DFT results

r2SCAN on HSE06 geometries run on diamond cubic Si, substitutional Be, charge -1, spin 1/2, about Cs symmetry, nucleus: Si with 4 Si at 2.36 to 2.38 Å, 5.78 Å from the atom with the most spin, mean of 2 alike (remark: probably depends on the cell's size) finished: net spin on the atom (in its Voronoi cell) = 0.031 electrons